Computed values

r2SCAN gives intermetallic Sc4Pd3Cu [P4/mmm] an elastic modulus c11 of 166 GPa, an elastic modulus c12 of 93.8 GPa, an elastic modulus c13 of 84.9 GPa, an elastic modulus c33 of 173 GPa, an elastic modulus c44 of 45.5 GPa and an elastic modulus c66 of 48.6 GPa.
r²SCAN+rVV10 gives potassium thallium niobium oxide (KTl2NbO4) [Pmn21] a mean net atomic charge of K from Bader analysis of 0.85 e, a mean net atomic charge of Tl from Bader analysis of 0.69 e, a mean net atomic charge of Nb from Bader analysis of 2.64 e and a mean net atomic charge of O from Bader analysis of -1.22 e.
r2SCAN gives intermetallic Zr3Ni6Zn2 [Im-3m] a spectral position of the reflectivity minimum of 740 nm and a reflectivity at the bottom of the spectral dip of 62 %.
HSE06 predicts that cesium lead arsenide (CsPbAs) [R3m] has a calculated minimum direct energy gap of 0.93 eV, a calculated Eg^SOC of 0.49 eV and a calculated minimum vertical band gap in the presence of SOC of 0.53 eV.
r2SCAN gives Rb2Li2SnO4 [C2/m] a Bader volume averaged over Rb sites of 21.9 Å^3, a Bader volume averaged over Li sites of 2.8 Å^3, a Bader volume averaged over Sn sites of 10.7 Å^3 and a Bader volume averaged over O sites of 15.6 Å^3.
r2SCAN gives HfTa2Si [Cmcm] an average volume per atom of 17.9 Å³/atom.
r²SCAN+rVV10 predicts that Cs2KGdAt6 [Fm-3m] has a mean net atomic charge of Cs from Bader analysis of 0.87 e, a mean net atomic charge of K from Bader analysis of 0.78 e, a mean net atomic charge of Gd from Bader analysis of 1.80 e and a mean net atomic charge of At from Bader analysis of -0.72 e.
r²SCAN+rVV10 gives Rb2TeSe2 [Imm2] a number of 4p electrons per rubidium atom in filled states of 6.0, a band center ε_4p − E_VBM of occupied Rb states of -11.27 eV, a number of 5s electrons per tellurium atom in filled states of 1.9, a band center ε_5s − E_VBM of occupied Te states of -11.05 eV, a number of 5p electrons per tellurium atom in filled states of 3.9 and a band center ε_5p − E_VBM of occupied Te states of -3.13 eV.